DFT results

clean TiN(100), bis(ethylbenzene)molybdenum adsorbed on a full inhibitor layer of ethanol (bound by EtOH → C2H5O* + ½ H2; 6.7 per nm²), less one molecule per cell,, 1.78 nm² surface unit cell, gas-phase pressure of 10 Pa / transition-state theory on r2SCAN+rVV10 (remark: not checked against measurements; with estimated vibrations) / log10 of the equilibrium fractional coverage by the intact molecule, ignoring reactions (250 °C) -6.8
amorphous ternary oxide containing gallium and zinc in a mole ratio of 2 to 1, O atom (bonded to 2 Ga and 2 Zn at 1.96 to 2.13 Å), quenched, defect-free, sample ID 2 / LAK on r2SCAN geometries (remark: such values missed their lab check; a learned potential made the glass) / quadrupole coupling C_Q of ¹⁷O -2.72 MHz
bulk Mo in Im-3m, etch reaction Mo(s) + 2 Hhfac(g) → Mo(hfac)2(g) + H2(g) / RPBE//r2SCAN+rVV10 (remark: only r2SCAN+rVV10 has a lab check's verdict; another spin state is close in energy) / overall reaction energy per atom removed 1.35 eV
decomposition of adsorbed SiCl₃N(C(CH₃)(NCH(CH₃)₂))(CH(CH₃)₂) to adsorbed N,N'-diisopropylacetamidinate and adsorbed SiCl₃ on the silicon-terminated (111) surface of NiSi₂, iPr-amd: N,N'-diisopropylacetamidinate / harmonic transition-state theory on RPBE//rev-vdW-DF2 (remark: the saddle is mainly another motion than the bond's breaking) / log10 of the backward rate constant in s⁻¹ (300 °C, per site at unit coverages) -9.5 / log10 of the reaction probability per collision from the gas (300 °C) -29.2
organosilicate glass (SiCOH) with one methyl group to each Si (modelled as Si22C22O33H66), one Xe atom, at one cell's lowest site, centred 1.97 Å from the nearest atom of the undisturbed glass, closest contact Xe to H 3.03 Å / r2SCAN+rVV10 (remark: not checked against measurements; the glass is a bond-switching model) / solution energy (from the free gas, negative if bound) -0.21 eV / zero-point correction to the solution energy 0.01 eV
amorphous InGaZnO₄, O atom (bonded to 4 In; 3.09 Å from the defect) at interstitial H (charge +1; as a hydroxyl; nearest metals In at 2.4 Å, In at 2.7 Å, Zn at 2.8 Å, Ga at 2.8 Å and In at 2.9 Å) / r²SCAN (remark: not checked against measurements; a learned potential made the glass; without the cell's charged background, about 0.2 eV higher per unit of positive charge; with the core hole its sign may differ) / initial-state O 1s binding-energy shift (relative to its element's mean in the defect-free film) -0.26 eV / initial-state O 1s binding-energy shift (relative to the same atom without the defect) 0.10 eV
cubic ordered InAs₀.₂₅P₀.₇₅ in P-43m, molybdenum at an interstitial site, ordered alloy, elemental reference states for all atomic chemical potentials / HSE (remark: a lower state may be missing; a hybrid suits this metal reservoir poorly; not checked against measurements) / formation energy with Fermi level at valence band top (charge 0) 3.98 eV
the gas-phase dissociative ionization e⁻ + TeMeCl → TeMe + Cl⁺ + 2 e⁻ / PBE0-D3(BJ)//ωB97X-D3(BJ) (remark: not checked against measurements) / thermochemical threshold energy at 0 K 15.62 eV
the reaction SiCl3OCH3* → CH3O* + SiCl3* on Si-terminated NbSi2(10-12) / r2SCAN+rVV10//rev-vdW-DF2 (remark: the same calculation in rev-vdW-DF2 missed its lab check; DFT didn't follow the whole path) / activation barrier from the adsorbed reactant 0.46 eV / energy of the transition state relative to the gas-phase reactant -0.04 eV
the reaction CH3CH2CH2CH2* → CH3CH2CH2CH* + H* on W(110) / r2SCAN+rVV10//rev-vdW-DF2 (remark: not checked against measurements) / reaction energy (each species adsorbed separately) -0.64 eV
isolated system of one neutral copper atom and one neutral krypton atom, lowest-lying state found, measured from the free-atom dissociation limit / scalar-relativistic LDA (remark: not checked against measurements) / interaction energy (1.2 Å apart) 42.61 eV / interaction energy (1.3 Å apart) 27.00 eV / interaction energy (1.4 Å apart) 16.96 eV / interaction energy (1.5 Å apart) 10.50 eV / interaction energy (1.6 Å apart) 6.373 eV / interaction energy (1.8 Å apart) 2.135 eV
Si(111), each top Si atom capped by one Cl, after adsorption of 5.2 Cl nm⁻², removal of one surface atom as SiCl2(g), cell area 1.15 nm² / rev-vdW-DF2//r2SCAN+rVV10 (remark: not checked against measurements; a rebuilt layer, which a real surface needn't reach; an upper bound) / removal energy (at the easiest site found, with any ligands taken from the surface) 2.61 eV
amorphous SiO₂ surface with an OH density of 4.1 nm⁻², reaction O-[C8H11O2Si]* + HfCp(NMe2)3 → O-Hf(C5H5)(NMe2)2* + [C8H11O2Si]NMe2 (HfCp(NMe2)3 = (cyclopentadienyl)tris(dimethylamido)hafnium) at a full inhibitor layer of trimethoxy(phenyl)silane (bound by SiPh(OMe)3 + H* → SiC8H11O2* + CH4O; 2.1 per nm²), less one molecule per cell,, supercell area of 1.45 nm² / ωB97M-V//r2SCAN+rVV10 (remark: not checked against measurements; an unconfirmed saddle; one patch of a glass that a learned potential made; the reference layer relaxed to a lower form; the slab has a lower form) / transition-state energy (relative to the separated reactants) 0.41 eV / activation barrier (from the adsorbed state) 1.61 eV
the reaction CHNCHC* → CCHNC* + H* on Co/Si-terminated CoSi(100) / r2SCAN+rVV10//rev-vdW-DF2 (remark: the same calculation in rev-vdW-DF2 missed its lab check; the slab's lower magnetic state isn't used) / activation barrier from the adsorbed reactant 1.12 eV
the gas-phase dissociative electron attachment e⁻ + GaOF → GaF + O⁻ / PBE0-D3(BJ)//ωB97X-D3(BJ) (remark: not checked against measurements) / thermochemical threshold energy at 0 K 1.33 eV
amorphous ternary oxide containing indium and gallium in a mole ratio of 3 to 1, In atom (bonded to 6 O; 3.45 Å from the defect) at interstitial H (charge +1; as a hydroxyl; nearest metals In at 2.4 Å, Ga at 2.6 Å, In at 2.7 Å, In at 2.9 Å and Ga at 3.2 Å) / r²SCAN (remark: such values missed their lab check, which had only other elements; a learned potential made the glass) / quadrupole coupling C_Q of ¹¹⁵In 155 MHz / field-gradient asymmetry η 0.14
amorphous Al₂O₃ surface with an OH density of 7.2 nm⁻², reaction O-H* + Ru(EtCp)2 → O-Ru(EtCp)* + EtCpH (Ru(EtCp)2 = bis(ethylcyclopentadienyl)ruthenium) at a full inhibitor layer of acetic acid (bound by AcOH + OH* → C2H3O2* + H2O; 5.4 per nm²), less one molecule per cell,, 1.11 nm² surface unit cell, gas-phase pressure of 10 Pa / transition-state theory on ωB97M-V//r2SCAN+rVV10 (remark: not checked against measurements; from a constrained structure, not a true saddle; one patch of a glass that a learned potential made; the reference layer relaxed to a lower form; the slab has a lower form; with estimated vibrations) / log10 of the net rate per site in s⁻¹, ignoring competing reactions (150 °C) -22.2 / log10 of the net rate per site in s⁻¹, ignoring competing reactions (250 °C) -18.4 / log10 of the net rate per site in s⁻¹, ignoring competing reactions (350 °C) -15.8
one H substituting for O in amorphous In-Ga-Zn oxide (In:Ga:Zn = 1:3:6), -1 charge state, H–In bond length 1.78 Å, shortest H···O distance 2.46 Å / r²SCAN (remark: a learned potential made the glass; this method's wavenumbers just missed their lab check) / highest harmonic wavenumber of H 1554 cm-1 / Bader charge of H -0.42 e
tetragonal hafnium orthosilicate in I4₁/amd, fluorine-vacancy pair (F_{O}–v_{O}), energetically preferred configuration in each charge state / HSE (remark: not checked against measurements) / transition level above valence band (+3/+1) 3.26 eV / pressure coefficient of the transition level's height above the valence band (+3/+1) -25 meV/GPa / pressure coefficient of the transition level's depth below the conduction band (+3/+1) 49 meV/GPa
a-Si₃N₄ with 4.3 NH₂/nm² and 4.3 NH/nm², C atom (in C9H10O2Ru; bonded to 2 H, C and Ru) of reacted RuCpEt(CO)2 (inserted into a surface Si-N bond), coverage = 0.86/nm2 / r2SCAN ΔSCF on r2SCAN+rVV10 geometries (remark: its lab check passed, but had no case like this; one small patch, and a learned potential made the glass; the surface is metastable, as it has a lower form; other products may be lower) / core-level C 1s binding energy (from the vacuum level of the adsorbate-free surface, calibrated to one measured line) 287.35 eV
OH⁻-mediated Ge–Si bond scission in the SiGe model cluster GeH₂(OH)-SiH₃ in water, 3 added explicit waters, c(etchant) = 1 mol/L, along the associative path / r2SCAN-D4/SMD//B3LYP-D4 (remark: this method missed its lab check) / Gibbs energy of the product complex relative to the separated reactants (25 °C) -7.1 kJ/mol
zinc-blende InP in F-43m, vacancy of P, net spin 0 μB at charge +1 and 1 μB at charge 0 / HSE (remark: one charge is never the lowest (negative U); from an extrapolated curve; such barriers missed their lab check, and real ones can be far lower) / classical capture barrier from the configuration-coordinate curves (hole capture at charge 0) 1.36 eV
polar orthorhombic (Pca21) Hf₀.₅Zr₀.₅O₂ with Sr on 6.25% of the cation sites and compensating vacancies on 3.12% of the O sites, zero stress, single Hf₁₅Zr₁₅Sr₂O₆₂ SQS, homogeneous polarization switching via Pbcm, O ions crossing the cation planes / HSE06 on r2SCAN+rVV10 geometries / theoretical band gap (at the transition state) 5.01 eV
an O vacancy near the interface of nitrided SiO2 on the polar faces of 4H-SiC, 1.5 Å into the amorphous SiO2 from interface 2, the C face, (000-1), of 4H-SiC against nitrided SiO2, at a site bonded to 2 Si / HSE (remark: one site in one model; this method missed its lab check) / transition level above valence band of 4H-SiC (+2/0) 0.62 eV / transition level below conduction band of 4H-SiC (+2/0) 2.51 eV / transition level above valence band of amorphous SiO2 (+2/0) 2.90 eV / transition level below conduction band of amorphous SiO2 (+2/0) 4.57 eV